PET-OMat-S (machine-learned potential) run on Ru3Cu [Pmm2] finished: lowest optical phonon frequency at Γ (imaginary shown as negative) = 107.5 1/cm
PBEsol run on alpha-NaVO3, biaxially strained by -0.5% in the (100) plane finished: maximum first-shell bond length around oxygen = 1.800 Å, strain along the (100) plane normal = 0.455 %
PBE run on GaSb3N4 [P-43m] finished: E_f = 0.75 eV atom⁻¹
PET-OMat-S (machine-learned potential) run on CsNaGeAs2 [Ima2] (remark: without LO-TO splitting) finished: highest-frequency Γ mode without LO–TO splitting = 254 1/cm
LDA run on SbGaSe2Te [R3m] finished: average volume per atom = 25.1 A^3/atom
PBEsol run on InBi [F-43m], +2% biaxial strain in the (110) plane finished: calculated density = 6.996 g/cm^3, average nearest-neighbor distance = 2.916 Å, minimum distance from Bi to its nearest neighbors = 2.916 Å, maximum first-shell bond length around bismuth = 2.932 Å, strain along the (110) plane normal = -1.839 %
PW91 run on LuIn2Al [P4/mmm] finished: calculated band gap = 0.00 eV
PBEsol run on HfZrTi2O8 [P-4m2], -2.4% biaxial strain in the (110) plane, other dimensions held finished: lowest optical phonon frequency at Γ (imaginary shown as negative) = -38.62 1/cm, one-third of the trace of the high-frequency dielectric tensor = 5.486, mean long-wavelength refractive index = 2.342
PBE run on ZrTaSi2 [Pmm2], using the TiTaSi2 cell parameters finished: average DOS within approximately ±0.2 eV of the Fermi level = 0.497 states/eV per atom
rev-vdW-DF2 run on AgCuAl2 [P4mm], using the AgCuIn2 cell parameters finished: average nearest-neighbor distance = 2.784 Å, mean Al-site bond distance (CN = 13) = 3.199 Å
PBE run on PbSiC2 [P3m1], ordered P3m1 structure with 12% unlike-atom pairs finished: E_f = 0.87 eV atom⁻¹
PBEsol run on AuCrO2 [R-3m], using the AgCrO2 cell parameters finished: calculated band gap = 0.30 eV